1. Li8Ba2Bi3Sb (space group Pm): DFT-PBEsol lattice constant a 8.309 Å, lattice constant b 4.799 Å, lattice constant c 9.170 Å, density 5.140 g/cm³, mean distance to the nearest neighbour 2.918 Å, β of the conventional cell 107.6 °
2. Ca2FeO3Cl (space group P4/nmm, #129), +2% equibiaxial strain in (001): DFT (LDA) magnetic moment 0.66 μB/atom
3. Fe2C (space group I4/mcm, #140): BEEF-vdW magnetic moment 1.25 μB/atom [observed: Fe2C (ε): saturation moment per atom 1.15 μB]
4. TiNi6Ge6 (space group P6/mmm, #191): hybrid DFT (HSE06) theoretical band gap 0.00 eV
5. AsAt3 (space group R-3): PET-MAD-S 1.6+D3(BJ) (machine-learned potential) volume 42.4 Å³/atom
6. MgSn2O3 (space group P3m1, #156): DFT (LDA) (remark: doubtful: it relaxed to a cell whose proportions differ from the given one's by over 8%) volume 16.2 Å³/atom
7. ordered ScHf0.5Zr1.5Zn3 (space group I4mm, #107): hybrid DFT (HSE06) theoretical band gap 0.00 eV
8. PtPd2Cu (space group P4/mmm, #123): PET-MAD-S 1.6 (machine-learned potential) formation energy -0.11 eV/atom
9. Mg2CdSn3O6 (space group Cm, #8), shear strain of +6.75% between the [100] and [010] directions: HSE06+D3 mean distance to the nearest neighbour 2.053 Å, shortest distance from Sn to its first shell of neighbours 2.084 Å, longest distance from Sn to its first shell of neighbours 2.215 Å
10. Fe2Ni5Zn (space group I4/mmm, #139): MACE-MPA-0 (machine-learned potential) elastic constant C44 110.5 GPa, Poisson's ratio (Hill average) 0.310, longitudinal speed of sound in a polycrystal 5.617 km/s, transverse speed of sound in a polycrystal 2.949 km/s, elastic Debye temperature 435.1 K
11. Sr2LaNbO6 (space group C2/m, #12): SevenNet-l3i5+D3(BJ) (machine-learned potential) lowest optical phonon at the zone centre (negative if imaginary) 21.65 cm⁻¹
12. Ba4AsTe2Br (space group I4/mmm): hybrid DFT (HSE06) elastic constant C33 49.33 GPa, elastic constant C44 11.69 GPa, Poisson's ratio (Hill average) 0.255, longitudinal speed of sound in a polycrystal 3.230 km/s, transverse speed of sound in a polycrystal 1.852 km/s, elastic Debye temperature 177.0 K